First-principles data

## Ti₃La₂O₉ (space group #12)
r2SCAN+rVV10 results
formation energy: -3.6 eV atom⁻¹

## NbTi₃B₄ (space group #38)
DFT (r2SCAN) results
computed band-gap energy: 0.0 eV

## IrSb2 (space group Pa-3), (110) surface
r2SCAN+rVV10 results
work function: 4.6 eV

## Ho5Pt3 (space group P63/mcm)
DFT (r2SCAN) results
density: 12.70 g/cm³
energy relative to competing phases: 34 meV per atom
DOS(EF): 0.83 per eV per atom

## Ga₂MgTe₄ (space group #166)
r2SCAN+rVV10 results
bulk modulus B0: 30 GPa

## Pt₇La₁₅Ge₉ (space group #11)
DFT (r2SCAN) results
density: 8.28 g/cm³
energy relative to competing phases: 111 meV per atom
cohesive energy of the solid: 5.32 eV atom⁻¹
DOS(EF): 0.63 per eV per atom

## Pb2Pd2O7 (space group Fd-3m)
DFT (r2SCAN) results
magnetic moment per atom: 0.0 μ_B/atom

## Be₂₇PoS₂₆ (11-20) surface (space group #160)
DFT (r2SCAN) results
specific surface energy: 0.6 J m⁻²